AlHg2LiSe4 [I-4], Al_i⁰ center, 40-atom supercell, referenced to the pure elements
functional: PBEsol
formation energy: 1.42 eV

CdAg2GeTe2S2 [C2]
functional: PBEsol
formation energy: -0.20 eV/atom